Simulation summary

When monoclinic C₈H₈BrNO₂ in P2₁ (+6.75% shear, axes [100] and [010]) is calculated with r²SCAN (remark: doubtful), the conduction-band effective mass is 4.67 mₑ.
We ran r2SCAN+D4 on monoclinic C₂H₄N₂S₂ in P2₁/c (under 3 GPa) (remark: doubtful) and found that its conduction-band effective mass is 1.89 mₑ.
When NaBiS2 in R-3m (on the lattice of AgBiS2) is calculated with PBEsol, the conduction-band effective mass is 0.24 mₑ.
We ran r²SCAN on wolframite-type magnesium tungstate in P2/c (uniaxially strained by -0.5% along [010]) and found that its conduction-band effective mass is 2.42 mₑ.
We ran MGGAC on AuSbO2 in C2/m and found that its conduction-band effective mass is 0.79 mₑ.
When CBr3F3Ge in C2/m (on the lattice of CCl3F3Ge) is calculated with SOGGA11, the conduction-band effective mass is 1.91 mₑ.
We ran HSE06 on orthorhombic PtNa₂S₂ in Immm (uniaxially strained by -0.8% along [010]) (remark: doubtful) and found that its conduction-band effective mass is 0.41 mₑ.
We ran rev-vdW-DF2 on rhombohedral GaIn₃Se₃S in R3m (+2.4% shear, axes [112̄0] and [0001]) (remark: doubtful: the gap is so narrow that the bands may be inverted) and found that its conduction-band effective mass is 0.06 mₑ.
When tetragonal carbon diselenide in P4₂/mnm is calculated with r2SCAN+rVV10 (remark: doubtful), the conduction-band effective mass is 1.10 mₑ.
We ran PBEsol on monoclinic ZrPbSi₂O₇ in C2 and found that its conduction-band effective mass is 1.13 mₑ.
We ran r²SCAN on monoclinic Sr₆AsP₂At₃ in C2/m (under uniaxial strain of +2% in the [100] direction, other dimensions fixed) (remark: doubtful) and found that its conduction-band effective mass is 0.46 mₑ.
We ran r2SCAN-L on monoclinic C₆H₁₆I₂N₂Pd in C2/c and found that its conduction-band effective mass is 1.24 mₑ.
We ran HSE06 on orthorhombic PdBaS₂ in Cmcm (ε_biax = -3% in the (001) plane) and found that its conduction-band effective mass is 0.53 mₑ.
When Cs4Ag2PAs in Amm2 (+0.8% biaxial strain in the (100) plane) is calculated with r²SCAN (remark: doubtful), the conduction-band effective mass is 0.40 mₑ.
When tetragonal HfAl₂BaO₆ in P4/mmm is calculated with r²SCAN, the conduction-band effective mass is 0.58 mₑ.
When monoclinic SnCd₂Ag₄GeS₈ in Pm (under 3 GPa) is calculated with PBEsol, the conduction-band effective mass is 0.10 mₑ.